DFT results

Si at the Σ9 (114)[1-10] symmetric tilt grain boundary in fcc Cu, one solute atom per 1.08 nm² by r2SCAN (remark: not checked against measurements) → surface segregation energy from a substitutional site in bulk Cu, solute left at its as-cleaved site (negative if bound) -0.35 eV